Computed values

* ZrBe2 [P6/mmm, #191], dilute limit of Si doping: r²SCAN (remark: it replaces Be; with a chemical potential of -0.31 eV for the replaced atom) heat of solution from its element -2.39 eV
* MgPd2Sb [Fm-3m, #225], dilute limit of Nb doping: r²SCAN (remark: it replaces Mg; with a chemical potential of -1.15 eV for the replaced atom) heat of solution from its element 0.22 eV